DFT results

At the LAK on r²SCAN geometries level, an O atom (bonded to 1 In, 1 Ga and 1 Zn; 3.52 Å from the defect) at an O vacancy holding two H (charge 0; as two H on metals; the missing O was bonded to 2 In, 1 Ga and 1 Zn; nearest metals Ga at 1.8 Å, In at 2.2 Å, In at 2.3 Å, Zn at 2.3 Å and In at 3.6 Å) in a-InGaZnO4 (cooling rate 270 K/ps) (remark: such values missed their lab check; a learned potential made the glass) shows a nuclear quadrupole coupling constant C_Q of ¹⁷O of -5.05 MHz.

According to r2SCAN meta-GGA, an O atom (bonded to 4 Zn; 3.02 Å from the defect) at an O vacancy (charge 0; the missing O was bonded to 1 In, 1 Ga and 2 Zn; nearest metals Ga at 1.7 Å, Zn at 1.7 Å, Zn at 1.9 Å, In at 2.8 Å and Ga at 3.5 Å) in amorphous In-Ga-Zn-O (In:Ga:Zn = 1:3:6) (remark: such values missed their lab check; a learned potential made the glass; the sign means little, as η is near 1) has a nuclear quadrupole coupling constant C_Q of ¹⁷O of 1.17 MHz and an asymmetry ηQ of the quadrupole coupling tensor of 0.91.